r²SCAN molecular dynamics predicts that the recoil ejection of F from the surface of initially bare W(110), then modified (added F: 21.2 per nm²) (kick along the outward normal to the F atom, which has 1 F-W bond to the surface and is outermost, 0.85 nm² cell at 0 K) (remark: this method missed its lab check on differences between elements' cohesive energies) has a recoil energy threshold of 6.58 eV and a ratio of the threshold recoil energy Tth to the fixed-atom removal energy E_rem of 1.03.
r²SCAN molecular dynamics predicts that the recoil ejection of S from the surface of initially bare Cu(110), then modified (added S: 2.8 per nm²) (kick along the outward normal to the S atom, which has 5 S-Cu bonds to the surface and is outermost, 0.72 nm² cell at 0 K) (remark: this method missed its lab check on differences between elements' cohesive energies) has a recoil energy threshold of 5.45 eV and a ratio of the threshold recoil energy Tth to the fixed-atom removal energy E_rem of 1.05.
r²SCAN molecular dynamics predicts that the recoil ejection of SiCl from the surface of HCl-modified Si(100) (1.7 HCl nm⁻² added to the bare p(2×2) buckled-dimer surface) (center-of-mass impulse on SiCl along the outward normal, with its Si atom 1.94 Å below the highest atom and 3 Si-Si bonds to the substrate, cell area 1.18 nm², T = 0 K) (remark: this method missed its lab check on differences between elements' cohesive energies; a weaker kick sends it skimming sideways, and might free it in the end; the threshold for a recoil of one of its atoms alone could be quite different) has a recoil energy threshold of 9.18 eV and a ratio of the threshold recoil energy Tth to the fixed-atom removal energy E_rem of 1.49.
r²SCAN molecular dynamics gives the recoil ejection of O from the surface of (111) surface of aluminum, initially bare, with 7.3 oxygen atoms added per square nanometer (outermost O atom with 3 O-Al bonds to the surface, recoil along the outward surface normal, 0.83 nm² cell, 0 K) (remark: this method missed its lab check on differences between elements' cohesive energies) a recoil energy threshold of 10.4 eV and a ratio of the threshold recoil energy Tth to the fixed-atom removal energy E_rem of 1.25.